First-principles data

Ra₂Hg [R3̄m, No. 166], no spin | r2SCAN+D4 | formation energy -0.25 eV per atom
Y₂GaTe [Cmcm, No. 63] | r2SCAN+rVV10 | formation energy -1.21 eV per atom